{"formula": "tetragonal AgPd2Hf2", "sg": "P4/mbm", "xc": "DFT (r2SCAN)", "atomic volume [Å^3/atom]": 18}
{"formula": "rhombohedral VRbCs2F6", "sg": "R-3m", "xc": "r2SCAN+U shifted to the HSE06 gap", "photon energy hν at the 10 per micron onset of direct absorption [eV]": 7.62, "direct absorption coefficient at 589 nm [per μm]": 0.00, "ideal solar cell efficiency for a 0.5 μm thick absorber with direct absorption only [%]": 0.1}
{"formula": "Mn2RuZnN", "sg": "P4/mmm", "xc": "DFT (r2SCAN)", "plasma frequency ω_p [eV]": 3.18, "root-mean-square Fermi velocity [×10⁵ m/s]": 2.79, "bulk resistivity × electron mean free path [×10⁻¹⁶ Ω m²]": 14.6, "smallest principal plasma frequency [eV]": 2.87, "plasma frequency along the direction where it is highest [eV]": 3.71, "ρλ along the most favorable axis [×10⁻¹⁶ Ω m²]": 11.7}
{"formula": "tetragonal Bi4Ba2Sb", "sg": "I4/mmm", "xc": "r2SCAN+rVV10", "bulk modulus B [GPa]": 40}
{"formula": "tetragonal AuSi2As4", "sg": "I-42m", "xc": "DFT (r2SCAN)", "free-carrier plasma energy without interband screening [eV]": 3.33, "minimum unscreened plasma energy over polarizations [eV]": 2.06, "lowest-energy plasmon [eV]": 17.22, "solar-weighted absorptance of an optically thick sample [%]": 57, "light transmittance τ_v of a 10 nm layer [%]": 33, "width of the photon-energy range with hyperbolic dispersion [eV]": 0.00}
{"formula": "monoclinic AlPd2Ca2", "sg": "C2/c", "xc": "DFT (r2SCAN)", "modulus of rigidity (G) [GPa]": 30.7, "Young's modulus [GPa]": 79.8, "Poisson ratio": 0.30, "ρ [g/cm^3]": 4.91, "bulk modulus under hydrostatic loading [GPa]": 66.3, "universal elastic anisotropy index": 0.24}
{"formula": "C14H18N2O", "sg": "P-1", "xc": "r2SCAN+rVV10", "electric field gradient V_zz at O [×10²¹ V/m²]": -13.9, "asymmetry parameter of the electric field gradient at O": 0.35, "absolute value of the nuclear quadrupole coupling constant of oxygen [MHz]": 8.61, "highest zero-field quadrupole resonance frequency of the O nuclei [MHz]": 2.52}
{"formula": "hexagonal Sr3CoC3N3", "sg": "P6_3/m", "xc": "DFT (r2SCAN)", "absolute value of the nuclear quadrupole coupling constant of cobalt [MHz]": 9.53, "highest zero-field quadrupole resonance frequency of the Co nuclei [MHz]": 2.04, "electric field gradient V_zz at C [×10²¹ V/m²]": -5.26, "asymmetry parameter of the electric field gradient at C": 0.23, "electric field gradient V_zz at N [×10²¹ V/m²]": 3.50, "asymmetry parameter of the electric field gradient at N": 0.93}
{"formula": "monoclinic ZrCe2Cs3S6", "sg": "C2/m", "xc": "r2SCAN+rVV10", "E_f [eV per atom]": -2.0}
{"formula": "CrTi3Te6", "sg": "R-3", "xc": "DFT (r2SCAN)", "remark": "metallic, and in good metals electrons carry most of the heat", "B/G": 1.54, "longitudinal sound velocity [km s⁻¹]": 3.67, "shear wave velocity [km s⁻¹]": 2.17, "mean sound velocity v_m [km s⁻¹]": 2.40, "Debye temperature T_D [K]": 240, "lower limit of lattice thermal conductivity [W/m-K]": 0.50}
{"formula": "rhombohedral Sc8GeTe4Se3", "sg": "R-3m", "xc": "DFT (r2SCAN)", "wavelength of the reflectance dip [nm]": 420, "reflectivity at the dip [%]": 26}
{"formula": "tetragonal Bi3AlPd12", "sg": "P4/mmm", "xc": "DFT (r2SCAN)", "plasma frequency ω_p [eV]": 3.10, "root-mean-square Fermi velocity [×10⁵ m/s]": 3.50, "bulk resistivity × electron mean free path [×10⁻¹⁶ Ω m²]": 20.3, "smallest principal plasma frequency [eV]": 2.37, "plasma frequency along the direction where it is highest [eV]": 3.41, "ρλ along the most favorable axis [×10⁻¹⁶ Ω m²]": 17.0}
{"formula": "Ti2IrSe6", "sg": "C2/m", "xc": "r2SCAN+rVV10", "plasma frequency ω_p [eV]": 2.14, "root-mean-square Fermi velocity [×10⁵ m/s]": 4.08, "bulk resistivity × electron mean free path [×10⁻¹⁶ Ω m²]": 49.5, "smallest principal plasma frequency [eV]": 0.56, "plasma frequency along the direction where it is highest [eV]": 3.60, "ρλ along the most favorable axis [×10⁻¹⁶ Ω m²]": 18.0}
{"formula": "monoclinic YCeK2S4", "sg": "P2/m", "xc": "r2SCAN+rVV10", "calculated direct gap E_g^dir [eV]": 0.69}
{"formula": "La3Pd7P4", "sg": "C2/m", "xc": "DFT (r2SCAN)", "plasma frequency ω_p [eV]": 2.48, "root-mean-square Fermi velocity [×10⁵ m/s]": 3.69, "bulk resistivity × electron mean free path [×10⁻¹⁶ Ω m²]": 33.1, "smallest principal plasma frequency [eV]": 1.87, "plasma frequency along the direction where it is highest [eV]": 3.22, "ρλ along the most favorable axis [×10⁻¹⁶ Ω m²]": 21.2}
{"formula": "trigonal MnCoMgF6", "sg": "P-31c", "xc": "r2SCAN+U", "stiffness matrix element C11 [GPa]": 160, "stiffness matrix element C12 [GPa]": 80.1, "stiffness matrix element C13 [GPa]": 75.1, "stiffness matrix element C33 [GPa]": 105, "stiffness matrix element C44 [GPa]": 50.4, "stiffness matrix element C15 [GPa]": 4.1}
{"formula": "trigonal HfTlRbBr6", "sg": "P-31c", "xc": "r2SCAN+rVV10", "E_above_hull [meV/atom]": 76, "atomisation energy per atom [eV per atom]": 3.62, "ρ [g/cm^3]": 4.64, "formation energy per atom including spin-orbit coupling [eV per atom]": -1.514}
{"formula": "C10H8Cl3NOS", "sg": "P-1", "xc": "r2SCAN+rVV10", "mean Bader atomic volume of carbon [Å3]": 9.4, "mean Bader atomic volume of hydrogen [Å3]": 6.3, "mean Bader atomic volume of oxygen [Å3]": 17.2, "mean Bader atomic volume of nitrogen [Å3]": 10.5, "mean Bader atomic volume of sulfur [Å3]": 24.7, "mean Bader atomic volume of chlorine [Å3]": 28.5}
{"formula": "Ba2AgTe4", "sg": "P-4m2", "xc": "r2SCAN+rVV10", "CIE L*": 56, "CIELAB a*": 42, "b*": 13, "chroma C*": 44}
{"formula": "monoclinic Zn2Pt8Ti", "sg": "C2/m", "xc": "DFT (r2SCAN)", "CIE L*": 84, "CIELAB a*": 0.00, "b*": 0.00, "chroma C*": 1}
{"formula": "Zn2V3O8", "sg": "P63mc", "xc": "hybrid DFT (HSE06)", "calculated band gap [eV]": 2.4}
{"formula": "tetragonal MnMg8", "sg": "I4/mmm", "xc": "DFT (r2SCAN)", "electric field gradient V_zz at Mn [×10²¹ V/m²]": -0.02}
{"formula": "ZrCuZnSn", "sg": "Pmmm", "xc": "DFT (r2SCAN)", "absorption cross section per unit volume of a small sphere in water from 400 to 700 nm [μm²/μm³]": 13, "absorption cross section per unit volume of a small sphere in water from 700 to 1350 nm [μm²/μm³]": 6.9}
{"formula": "tetragonal Mg2NaRb2H7", "sg": "I4/mmm", "xc": "r2SCAN shifted to the HSE06 gap", "photon energy hν at the 1 per micron onset of direct absorption [eV]": 4.37, "calculated onset–gap separation (E_onset − E_gap) [eV]": 0.15, "photon energy hν at the 10 per micron onset of direct absorption [eV]": 4.87, "direct absorption coefficient at 589 nm [per μm]": 0.00, "ideal solar cell efficiency for a 0.5 μm thick absorber with direct absorption only [%]": 0.0}